Simulation summary

indium sulfide (Imm2, #44), (100) surface, film thickness 11.8 Å; HISS (remark: doubtful: it includes the strain energy of another functional's geometry); surface energy: 0.40 J/m²